Simulation summary

Formula  Case  Theory  Remark  Result
H-covered Si(001)-2×1, strained by +3.0% in its plane  reaction Si2H6(g) + H* → SiH3* + SiH4(g) (exchange with a surface group; the molecule's Si atom gives one of its own H atoms to the leaving group, and takes the surface's) at a surface Si atom, 2.51 nm² cell  RPBE//r2SCAN+rVV10  not checked against measurements  activation barrier relative to the adsorbed state 1.66 eV; energy of the transition state above the separated reactants 2.01 eV; reverse barrier height with respect to the products in their adsorbed state 1.97 eV; effective energy barrier including the desorption step (largest climb from any state to any later state) 2.01 eV
(101) surface of α-cristobalite SiO2 with a single-silanol density of 4.9 nm⁻²  etch step (*O)2Si(OH)2 + H2O(g) + NH3(g) → (*O)Si(OH)3 + *OH + NH3(g) (H2O breaking the Si-O back bond, with NH3 as the proton's relay; once the site has reacted with 1 H2O), 1.63 nm² cell  r2SCAN+rVV10  this method missed its lab check on barriers; a higher saddle may lie on the way; the saddle covers only a later part of the step  activation barrier relative to the adsorbed reactants 0.89 eV; ΔETS vs. isolated reactants -0.49 eV